Simulation summary

crystal; symmetry; system; method; density of states within about 0.2 eV of the Fermi level [states/eV per atom]; energy relative to the unstrained cell [meV/atom]; uniaxial stress, positive in tension [GPa]
Ag₂Cu₄Pt; Imm2, No. 44; uniaxial strain ∥ [100]: +1.2%; GGA-PBEsol; 0.320; 0.635; 1.323